Computed values

We ran r2SCAN meta-GGA on Pt₂NiFe in #123 and found that its net magnetic moment is 1.2 μB per atom. We ran r2SCAN meta-GGA on Sn₄Sc₃Ca₂ in #14 and found that its net magnetic moment is 0.1 μB per atom. We ran r2SCAN+rVV10 on CrCu₂Te₄ in #121 and found that its net magnetic moment is 0.0 μB per atom. When TlGaPaCl6 in P-31c is calculated with r2SCAN+rVV10, the net magnetic moment is 0.1 μB per atom. When Pt₃Fe₂Ti in #47 is calculated with r2SCAN meta-GGA, the net magnetic moment is 1.0 μB per atom. When MgY₄S₂ in #63 is calculated with r2SCAN+rVV10, the net magnetic moment is 0.1 μB per atom. When AlNi₆Si in #123 is calculated with r2SCAN meta-GGA, the net magnetic moment is 0.2 μB per atom. When URu2Si2 in I4/mmm is calculated with r2SCAN meta-GGA, the net magnetic moment is 0.5 μB per atom. When NpY₃Li₄Te₈ in #166 is calculated with r2SCAN+rVV10, the net magnetic moment is 0.2 μB per atom. We ran r2SCAN meta-GGA on Al₉Fe₃Y in #12 and found that its net magnetic moment is 0.4 μB per atom. We ran r2SCAN+U on MnP4O12 in Pbcn and found that its net magnetic moment is 0.2 μB per atom. When ScTiFeSi2 in C2/m is calculated with r2SCAN meta-GGA, the net magnetic moment is 0.0 μB per atom.